DFT results

## La6AuTe5 [C2/m]
r2SCAN+rVV10 results
DOS at EF with SOC: 0.44 per eV per atom

## In3Ga2Bi [Pn-3m, cubic]
r2SCAN results
DOS at EF with SOC: 0.59 per eV per atom

## U3Ru4Al12 [P6_3/mmc, hexagonal]
r2SCAN results
DOS at EF with SOC: 0.51 per eV per atom

## Zr2V4Sn3C3 [C2/c, monoclinic]
r2SCAN results
DOS at EF with SOC: 0.56 per eV per atom

## SrIr3Cu2 [P6/mmm]
r2SCAN results
DOS at EF with SOC: 0.76 per eV per atom

## Ni6AsTe2 [I4mm, tetragonal]
r2SCAN results
DOS at EF with SOC: 0.61 per eV per atom

## SrAg6Au6 [Immm, orthorhombic]
r2SCAN results
DOS at EF with SOC: 0.26 per eV per atom

## Sr2Pt6GeAs [C2/m, monoclinic]
r2SCAN results
DOS at EF with SOC: 0.36 per eV per atom

## Y6PtTe5 [C2/m, monoclinic]
r2SCAN+rVV10 results
DOS at EF with SOC: 0.22 per eV per atom

## Zr4CoSn [P4/mcc, tetragonal]
r2SCAN results
DOS at EF with SOC: 0.88 per eV per atom

## La6Ge2SiTe3 [C2/m]
r2SCAN+rVV10 results
DOS at EF with SOC: 0.10 per eV per atom

## NiIrSi2 [Pmc21]
r2SCAN results
DOS at EF with SOC: 0.31 per eV per atom
binding energy per atom relative to free atoms (SOC included): 5.66 eV atom⁻¹